First-principles data

galena (lead monosulfide) (space group Fm-3m) by HSE06+D3 -> theoretical band gap 0.64 eV [experiment: band gap = 0.4 eV (298 K)]
ScSbTe2I2 (space group C2/m), (100) surface by r2SCAN+D4 -> surface energy 0.13 J/m2